DFT results

amorphous mixed oxide of indium, gallium and zinc in the atomic proportions 5:1:3, O atom (bonded to 2 In, 1 Ga and 1 Zn; 2.76 Å from the defect) at an O vacancy (charge +2; the missing O was bonded to 2 In and 1 Zn; nearest metals Zn at 2.2 Å, In at 2.3 Å, In at 2.7 Å, Zn at 3.2 Å and In at 3.3 Å); r2SCAN (remark: not checked against measurements; a learned potential made the glass; without the cell's charged background, about 0.2 eV higher per unit of positive charge; with the core hole its sign may differ); initial-state O 1s binding-energy shift (relative to its element's mean in the defect-free film): 0.22 eV; initial-state O 1s binding-energy shift (relative to the same atom without the defect): 0.20 eV
amorphous In-Zn oxide (In:Zn = 2:1), O atom (neighbours Zn at 1.92 Å (which has 4 O), In at 2.07 Å (5 O), In at 2.10 Å (6 O), In at 2.42 Å (6 O); 1.86 Å from the defect) at an O vacancy (charge +2; the missing O was bonded to 3 In and 1 Zn; nearest metals Zn at 1.9 Å, In at 2.3 Å, In at 2.6 Å, In at 2.7 Å and In at 3.2 Å); r2SCAN (remark: not checked against measurements; a learned potential made the glass; without the cell's charged background, about 0.2 eV higher per unit of positive charge; with the core hole its sign may differ); initial-state O 1s binding-energy shift (relative to its element's mean in the defect-free film): 0.71 eV; initial-state O 1s binding-energy shift (relative to the same atom without the defect): 1.38 eV
amorphous mixed oxide of indium, gallium and zinc in the atomic proportions 2:1:3, O atom (bonded to 3 In and 1 Zn; 2.73 Å from the defect) at an O vacancy holding one H (charge -1; as H on metal; the missing O was bonded to 2 In and 1 Zn; nearest metals Zn at 1.8 Å, In at 2.1 Å, In at 2.3 Å, In at 3.3 Å and In at 3.4 Å); r2SCAN (remark: not checked against measurements; a learned potential made the glass; metals trap two of the electrons, and in HSE06 such forms are almost never as stable as charge +1; includes a lasting rearrangement of the glass; without the cell's charged background, about 0.2 eV higher per unit of positive charge; with the core hole its sign may differ); initial-state O 1s binding-energy shift (relative to its element's mean in the defect-free film): 0.00 eV; initial-state O 1s binding-energy shift (relative to the same atom without the defect): 0.20 eV
amorphous mixed oxide of indium, gallium and zinc in the atomic proportions 4:1:1, O atom (bonded to 2 Ga and 1 Zn; to 1 In, 2 Ga and 1 Zn without the defect; 3.73 Å from the defect) at an O vacancy (charge 0; the missing O was bonded to 2 In and 1 Ga; nearest metals In at 1.6 Å, In at 1.8 Å, Ga at 2.8 Å, In at 3.2 Å and In at 3.9 Å); r2SCAN (remark: not checked against measurements; a learned potential made the glass; includes a lasting rearrangement of the glass; with the core hole its sign may differ); initial-state O 1s binding-energy shift (relative to its element's mean in the defect-free film): 0.00 eV; initial-state O 1s binding-energy shift (relative to the same atom without the defect): 0.12 eV